crystal & space group & theory & result \\
\hline
Sr$_{2}$VS$_{4}$ & Pnn2 & r2SCAN+rVV10 & occupation n_3d per V atom 3.7; occupied V 3d band center relative to the valence band maximum -2.90 eV; occupation n_3p per S atom 5.0; occupied S 3p band center relative to the valence band maximum -3.04 eV \\
PdAu$_{5}$In$_{2}$ & Pbam & r2SCAN & plasma frequency 6.75 eV; Fermi-surface rms average of v$_{F}$ 9.44 ×10⁵ m/s; λ × ρ$_{0}$ 10.6 ×10⁻¹⁶ Ω m²; ω$_{p}$,min 6.73 eV; Drude plasma energy (maximum over directions) 6.79 eV; resistivity scaling figure of merit ρλ for the best axis 10.5 ×10⁻¹⁶ Ω m² \\
Mg6PdSn & P4/mmm & r2SCAN & Pd 4d projected DOS at the Fermi level (states/eV per Pd atom) 0.11; Sn 5s projected DOS at the Fermi level (states/eV per Sn atom) 0.036; Sn 5p projected DOS at the Fermi level (states/eV per Sn atom) 0.41 \\
Ba$_{8}$Pt$_{3}$Cu & R$\bar{3}$m & r2SCAN+rVV10 & DOS(E$_{F}$) (with SOC) 0.67 per eV per atom \\
LaZnZr2N4 & Cmcm & r2SCAN & enthalpy of formation -1.47 eV atom⁻¹ \\
C7H5BrN2S & P-1 & r2SCAN+rVV10 shifted to the HSE06 gap & direct absorption onset at α = 1 μm⁻¹ 4.60 eV; calculated absorption edge offset above E$_{g}$ 0.04 eV; direct absorption onset at α = 10 μm⁻¹ 4.68 eV; direct optical absorption coefficient α at λ = 589 nm 0.00 per μm; photovoltaic efficiency limit of a 0.5 μm film from direct optical transitions 0.0 % \\
C$_{7}$H$_{11}$ClCuN$_{2}$O & P$\bar{1}$ & r2SCAN+rVV10 shifted to the HSE06 gap & zero-frequency electronic refractive index 1.71; high-frequency dielectric constant 2.91; n(589 nm) 1.74; birefringence Δn at long wavelengths 0.203; birefringence (λ = 589 nm) 0.234; Abbe coefficient 26 \\
Sr$_{3}$Pt$_{3}$Ga & C2/m & r2SCAN & Sr 4d projected DOS at the Fermi level (states/eV per Sr atom) 0.26; Pt 5d projected DOS at the Fermi level (states/eV per Pt atom) 0.18; Ga 4s projected DOS at the Fermi level (states/eV per Ga atom) 0.065; Ga 4p projected DOS at the Fermi level (states/eV per Ga atom) 0.51 \\